Calculated properties

compound  system  method  remark  common logarithm of k_des in s⁻¹ for the molecularly adsorbed species leaving intact at 350 °C  common logarithm of k_des in s⁻¹ for the molecularly adsorbed species leaving intact at 450 °C
methylated amorphous SiO2 (a model of SiOCH), with 2.8 Si-CH3 and 1.4 OH per nm², carrying the product of O-H* + Ru(C6H6)(chd) → O-Ru(C6H6)(chd·H)*  H2 adsorbed, surface cell area 1.45 nm²  transition-state theory on r2SCAN+rVV10  not checked against measurements; one patch of a glass that a learned potential made; the slab may have a lower form  13.0  13.0